Experiment gives undoped Cu2ZnSiSe4 (wurtz-stannite, Pmn21) a band gap of 2.2 eV (300 K, indirect). We ran PBEsol on Ca replacing Cu (CaCu) in wurtzite-stannite Cu2ZnSiSe4 (1 in 8) and found that its calculated width of the largest electronic gap close to E_F is 0.354 eV and its calculated electronic gap between occupied and empty levels is 0.000 eV.
When BaPd2P2 (Cmme) is calculated with HSE06, the electronic density of states near the Fermi level (within about 0.4 eV) is 0.430 states/eV per atom.
We ran LDA on a (0001) film of Pd3Ni (about 9 Å thick, with Pt for the outermost Pd) and found that its calculated E_g is 0.0 eV.
We ran PET-OMat-S (machine-learned potential) on Ba2CoNiGa4 (P-1) and found that its heat of formation is -0.3 eV atom⁻¹.
We ran PBEsol on the (0 1 0) surface plane of Pb2SeTe (C2/m) (4.4 Å film) and found that its IP is 4.8 eV.
We ran HSEsol on ZrMoWO8 (Cm) and found that its optical absorption threshold at 10 per micron is 4.569 eV, its R at 589 nm is 12.54 %, its real refractive index (589 nm) is 2.097, its optical constant k at λ = 589 nm is 0.000, its real refractive index (193 nm) is 2.035 and its optical constant k at λ = 193 nm is 1.136.
When Cu substituting for Ru in Ta6VRu (I4/mmm) (1 in 4) is calculated with HSE06, the electronic density of states near the Fermi level (within about 0.4 eV) is 0.776 states/eV per atom.
When Ti replacing Ta (TiTa) in TaWGe (P31m) (1 in 9) is calculated with r2SCAN+SOC (remark: doubtful: it includes the strain energy of another functional's geometry), the substitution energy is -0.5 eV.
When Ti2Ni3Cu3 (R32) is calculated with r2SCAN, the calculated E_g is 0.0 eV.
We ran r2SCAN on Si replacing P (SiP) (next to 3 Al and 1 Ga) in InGaAl2P4 (R3m) (1 in 16) and found that its unit-cell edge length a is 3.940 Å, its unit-cell edge length c is 38.98 Å, its avg. dopant–NN distance (4 neighbors) is 2.426 Å and its relative change in volume per atom is 0.833 %.
When Cd replacing Mg (CdMg) in Mg4IrCu (I422) (1 in 32) is calculated with HSE06 (remark: doubtful: it includes the strain energy of another functional's geometry), the substitution energy is 0.2 eV.
We ran PET-OMAD-S (machine-learned potential) on the (001) surface of Ca2AgN (Cmcm) (7.3 Å film) and found that its surface energy per unit area is 0.6 J m-2.
We ran PET-OMat-S (machine-learned potential) on Ge substituting for Si (next to 7 Hf, 1 Ni and 1 Si) in Hf3NiSi3 (C2/m) (1 in 18) and found that its substitution energy is 0.4 eV.
We ran r2SCAN on Mg2Cd3Se5 (Cm) and found that its unit-cell edge length a is 14.21 Å, its b-axis lattice constant is 4.289 Å and its unit-cell edge length c is 10.48 Å.
When a neutral Au antisite on the Pd site (AuPd) in Pd2AuZn3 (P4/mmm) (24-atom cell) is calculated with r2SCAN, the electronic density of states near the Fermi level (within about 0.4 eV) is 0.295 states/eV per atom.
When the (10-10) surface of Be2Ru (P63/mmc) (11.2 Å film) is calculated with LDA, the electronic density of states near the Fermi level (within about 0.2 eV) is 0.712 states/eV per atom.
When a neutral In monovacancy (VIn) in InAl3P4 (Cm) (48-atom cell) is calculated with optB86b-vdW (remark: doubtful: the moment doesn't fit the electron count, so bands are partly filled on this k-mesh), the net magnetic moment of the simulation cell (spin only) is 1.751 μB and the highest spin magnetic moment among all atomic sites is 0.261 μB.
We ran r2SCAN on the (11-20) surface plane of LaAuGe (P-6m2) (4.4 Å film) and found that its mean nearest-neighbor separation is 2.762 Å, its slab thickness d between the centres of the outermost atoms is 2.279 Å and its minimum distance between any two atoms is 2.585 Å.
We ran r2SCAN on the (11-20) surface plane of LaAg2Zn (R-3m) (9.1 Å film) and found that its surface energy per unit area is 1.0 J m-2.
We ran PBEsol on ZrTi2V6Mn3 (Immm) and found that its bulk modulus B is 187 GPa.
When AuGeP2 (I-42d) is calculated with PBEsol, the frequency of the lowest Γ-point optical mode (negative values denote imaginary frequencies) is 50.48 1/cm.
We ran r2SCAN on TaNb5As3P3 (Imm2) and found that its unit-cell edge length a is 3.375 Å, its b-axis lattice constant is 3.413 Å and its unit-cell edge length c is 34.87 Å.
When a neutral Mg monovacancy (VMg) in MgFe2 (P6_3/mmc) (36-atom cell) is calculated with r2SCAN, the electronic density of states near the Fermi level (within about 0.4 eV) is 0.728 states/eV per atom, the spin polarization near E_F is -53.44 %, the net magnetic moment of the simulation cell (spin only) is 60.08 μB and the highest spin magnetic moment among all atomic sites is 2.792 μB.
We ran HSE06 on InAlN2 (Pna2_1) and found that its unit-cell edge length a is 5.708 Å, its b-axis lattice constant is 6.632 Å, its unit-cell edge length c is 5.347 Å, its mass density is 5.573 g cm⁻³, its mean nearest-neighbor separation is 1.951 Å and its minimum distance between any two atoms is 1.881 Å.
We ran HISS on a neutral Zr-on-Mo antisite in Ti2Zr2MoC5 (R3m) (40-atom cell) and found that its electronic density of states near the Fermi level (within about 0.4 eV) is 0.158 states/eV per atom.
We ran rVV10 on a neutral C monovacancy (VC) (site 2 of 2) in GeC (P2/m) (32-atom cell) and found that its mean outward NN displacement Δr around the defect is -0.140 Å and its maximum atomic displacement in the host lattice is 0.278 Å.
We ran HSE12 on the (0 0 1) surface plane of SrCu2In5 (C2/m) (8.1 Å film) and found that its electronic density of states near the Fermi level (within about 0.2 eV) is 0.364 states/eV per atom.
We ran r2SCAN on the (0 1 0) surface plane of Sc4NS (C2/m) (6.7 Å film) and found that its surface energy per unit area is 1.5 J m-2.
We ran r2SCAN+D3(BJ) on Ga-III (I4/mmm) and found that its electronic density of states near the Fermi level (within about 0.4 eV) is 0.366 states/eV per atom.
When P substituting for C in HfRu3C (Pm-3m) (1 in 8) is calculated with rMS-RPBEl, the electronic density of states near the Fermi level (within about 0.4 eV) is 0.325 states/eV per atom.
When a neutral Al monovacancy (VAl) (site 2 of 2) in InAl3N4 (Amm2) (32-atom cell, from the pure elements) is calculated with AM05 (remark: doubtful: it includes the strain energy of another functional's geometry), the formation energy is 8.8 eV.
We ran MACE-MPA-0+D3(BJ) (machine-learned potential) on Sn replacing In (SnIn) (site 2 of 3) in YSc3In3N7 (Cm) (1 in 9) and found that its substitution energy is 0.6 eV.